DFT results

* In$_{3}$RhMg$_{3}$ [P6$_{3}$/mmc]: r2SCAN nearest-neighbour Rh–In distance 2.76 angstrom, nearest-neighbour Mg–Rh distance 2.77 angstrom
* Al$_{3}$AuSc$_{3}$Ge$_{2}$ [P-62m]: r2SCAN nearest-neighbour Al–Ge distance 2.61 angstrom, nearest-neighbour Au–Al distance 2.62 angstrom, nearest-neighbour Sc–Au distance 2.81 angstrom
* AlRhRuMn [F-43m]: r2SCAN nearest-neighbour Mn–Rh distance 2.59 angstrom, nearest-neighbour Mn–Ru distance 2.59 angstrom, nearest-neighbour Ru–Al distance 2.59 angstrom
* Zn$_{2}$Pt$_{3}$Ti [P4/mmm]: r2SCAN nearest-neighbour Pt–Zn distance 2.65 angstrom, nearest-neighbour Ti–Pt distance 2.74 angstrom
* Pu$_{2}$CsCl$_{6}$ [C2/m]: r2SCAN+rVV10 nearest-neighbour Pu–Cl distance 2.78 angstrom, nearest-neighbour Cs–Cl distance 3.42 angstrom
* NiHf$_{4}$Ge$_{4}$ [C2/m]: r2SCAN nearest-neighbour Ni–Ge distance 2.36 angstrom, minimum Ge–Ge interatomic distance 2.58 angstrom, nearest-neighbour Hf–Ge distance 2.66 angstrom
* In$_{3}$Pt$_{4}$PdSr$_{2}$ [P-4m2]: r2SCAN nearest-neighbour Pt–In distance 2.65 angstrom, nearest-neighbour Pd–Pt distance 2.77 angstrom, nearest-neighbour Sr–Pt distance 3.18 angstrom
* CaMgNi10 [Pmmm]: r2SCAN minimum Ni–Ni interatomic distance 2.35 angstrom, nearest-neighbour Mg–Ni distance 2.66 angstrom, nearest-neighbour Ca–Ni distance 2.81 angstrom
* RhY$_{2}$Ge$_{2}$ [P4/mbm]: r2SCAN minimum Ge–Ge interatomic distance 2.59 angstrom, nearest-neighbour Rh–Ge distance 2.61 angstrom, nearest-neighbour Y–Ge distance 2.85 angstrom
* Al$_{3}$MgLa$_{2}$ [P6$_{3}$/mmc]: r2SCAN minimum Al–Al interatomic distance 2.81 angstrom, nearest-neighbour Mg–Al distance 2.94 angstrom, minimum La–La interatomic distance 3.18 angstrom
* Zr$_{10}$C$_{9}$ [C2/c]: r2SCAN nearest-neighbour Zr–C distance 2.22 angstrom
* MgTi2O4 [P1]: r2SCAN+U nearest-neighbour Ti–O distance 1.94 angstrom, nearest-neighbour Mg–O distance 1.95 angstrom